DFT results

- HfZr2 (20-21) (space group P6/mmm): DFT (r2SCAN) work function 3.20 eV
- Sc3Ta3Ru8Sn2 (space group Pm-3m), (211) surface: r2SCAN+rVV10 work function 4.12 eV
- Zr3Pd4P3 (space group Pnma), (001) surface: DFT (r2SCAN) work function 4.34 eV
- Ni5Te3 (space group Pmmn), (101) surface, no spin: DFT (r2SCAN) work function 4.47 eV